Computed values

| formula | symmetry | functional | remark | result |
|---|---|---|---|---|
| PtPdSn | C2/m | PBEsol | - | B0 164 GPa |
| Sr2CuZnO4 | P4/mmm | r2SCAN | - | lowest optical phonon frequency at Γ (imaginary shown as negative) 62.80 cm⁻¹ |
| Pd4Cu2InSn | Cmmm | LAK | doubtful: it includes the strain energy of another functional's geometry | ΔEf -0.33 eV/atom |
| LiCa2NTe | P4/mmm | HLE17 | - | electron band mass 0.45 m₀ |